## thermal ALD cycle RuCp2/purge/N$_{2}$O/purge for Ru growth on Ru(0001), doses: 10 Pa for 2 s then 100 Pa for 10 s, with 5 s purges
a mean-field microkinetic model on optB88-vdW//rev-vdW-DF2 (worse than guessing on published processes) results
remark: this model missed its lab check; the model has no sink for the precursor's carbon, so any that stays limits growth; no growth of Ru, with solid C favoured; that may be false, as this functional puts deposition too far uphill; the cycles swing, perhaps falsely, and their mean is taken
net GPC (Ru, 300 °C): 0.13 atoms/nm²